Calculated properties

Calculations on a substitutional K atom (K_C) in carbon in Fd-3m, no. 227 (charge +1, 2 unpaired electrons) with r2SCAN yield a radial distance R of the 2 nearest C atoms from K of 1.84 Å, a force constant k of the K–C stretch (2 nearest C atoms) of 18.7 eV/Å², a K–C distance (3rd to 4th nearest C atoms) of 2.13 Å and a radial force constant per pair for the 3rd to 4th shortest K–C distances of 12.0 eV/Å².
With r2SCAN, we obtain for K on Si's site in 3C-SiC in F-43m (charge +1, 2 unpaired electrons) a radial distance R of the 4 nearest C atoms from K of 2.34 Å and a force constant k of the K–C stretch (4 nearest C atoms) of 6.1 eV/Å².